First-principles data

compound; theory; remark; result
Ca (001) coating on Al-terminated Ti2AlC (0001) (211 MAX structure); r2SCAN+rVV10; -; "interfacial cleavage energy 1.35 J m⁻²; metal–substrate work of adhesion W_a (not exceeding 2σ_metal) 1.10 J m⁻²; wetting angle 0 °; metal–substrate distance 2.68 Å"
GaP (110) with a W2C (010) overlayer; r2SCAN+rVV10; this method failed a lab check: work of separation; work of separation (WoS) 2.82 J m⁻²
Pnma CaSnO3(001) on Pm-3m BaSnO3(110); r2SCAN+rVV10; -; "interfacial separation energy per unit area 3.12 J m⁻²; minimum film–substrate interatomic distance 2.04 Å; interface dipole potential step -0.02 eV"
MgCl2 (0001) with a Zr5Te4 (110) overlayer; r2SCAN+rVV10; this method failed a lab check: work of separation; work of separation (WoS) 0.22 J m⁻²